* Sc₂AuGa₃ intermetallic (P3m1), (112̄0) facet, 4.3 Å film: AM05 (remark: doubtful: it includes the strain energy of another functional's geometry) surface energy 1.47 J/m2
* Ti2Pd2Sn (R-3m), (10-11) surface, 7.4 Å film: DFT (r2SCAN) mean distance to the nearest neighbour 2.580 Å, distance between the film's outermost nuclei 6.386 Å, shortest distance between two atoms 2.394 Å
* hcp Ag (P63/mmc), Mn substituting for Ag, 1 in 36: MACE-MPA-0 (machine-learned potential) substitution energy 0.59 eV
* MoPd9Ag2 (P4/mmm), Mg substituting for Ag, 1 in 4: OFR2 substitution energy -1.71 eV
* hafnium titanium boride (HfTiB₄) (I4̄m2), (100) facet, 8.0 Å film: DFT-PBEsol surface energy 3.99 J/m2
* Ta₄Nb₄Mo intermetallic (I4/mmm), (100) facet, 9.8 Å film: hybrid DFT (HSE06) calculated band gap 0.00 eV
* Mo₂V₂S₃Te₅ (P3m1), neutral Te vacancy (Vac_Te) (site 5 of 5), 36-atom cell: HSE12 net spin moment of the cell 8.187 μB, largest spin moment on one atom 1.836 μB
* Ru₃Ir intermetallic (P6₃/mmc), Ni-on-Ru substitution (NiRu), 1 in 18: hybrid DFT (HSE06) density of states within about 0.4 eV of the Fermi level 0.675 states/eV per atom
* Sc₃CoIn₂ intermetallic (P4/mmm), neutral In on the Co site (InCo), 24-atom cell: HISS density of states within about 0.4 eV of the Fermi level 0.330 states/eV per atom, spin polarisation near the Fermi level 1.74 %, net spin moment of the cell 1.77 μB, largest spin moment on one atom 1.901 μB
* Pt2AgS3 (P-3m1), neutral S-on-Pt antisite (6-fold site), 36-atom cell: hybrid DFT (HSE06) calculated widest gap near the Fermi level 0.374 eV, calculated gap between filled and empty levels 0.374 eV
* Mg3Sc9O2 (P-3m1), Cd substituting for Mg (site 2 of 2), 1 in 6: r²SCAN+SOC density of states within about 0.4 eV of the Fermi level 0.863 states/eV per atom
* LuWN3 (C2/c): SevenNet-l3i5 (machine-learned potential) volume 15.3 Å³/atom
* molybdenum nickel boride (MoNiB₂) (P2₁/m), (010) facet, 4.5 Å film: r²SCAN+rVV10 density of states within about 0.2 eV of the Fermi level 0.640 states/eV per atom
* Pt₃Cu₅ intermetallic (Cmmm), neutral Cu on the Pt site (CuPt) (next to 10 Cu and 2 Pt), 32-atom cell: HISS density of states within about 0.4 eV of the Fermi level 0.303 states/eV per atom
* Ni₃Fe intermetallic (R3̄m), (112̄0) facet, 3.7 Å film: DFT (r2SCAN) net magnetic moment 1.33 μB/atom
* Y₅Se₅S₂ (C2/m): DFT (r2SCAN) lattice constant a 13.24 Å, lattice constant b 3.947 Å, lattice constant c 11.92 Å